Simulation summary

monoclinic B1 Ga2 In1 P1 Sb3 (Cm), under biaxial strain of +2% in the (010) plane by SOGGA (remark: without LO-TO splitting) => ω$_{max}$(Γ) 581 cm^-1